BCa2Pt6 in Fm-3m, #225 / DFT (r2SCAN) (remark: with spin-orbit coupling) / energy above competing phases: 43 meV/atom
Al2CrO12V3 in C2/m, #12 / r²SCAN+U / energy above competing phases: 19 meV/atom